1. Na2LaTlI6 (R3), at 2 GPa: DFT-PBEsol V/N 37.2 Å³ per atom
2. cubic P1 Pd2 (Fm-3m): DFT-PBEsol V/N 15.0 Å³ per atom